Computed values

amorphous InGaZnO4 of low density (5.24 g/cm³), Ga atom (bonded to 4 O at 1.82 to 1.90 Å), defect-free, quenched sample 4
functional: LAK on r²SCAN geometries
remark: such values missed their lab check; a learned potential made the glass; the sign means little, as η is near 1
⁷¹Ga quadrupole coupling constant (C_Q): -9.3 MHz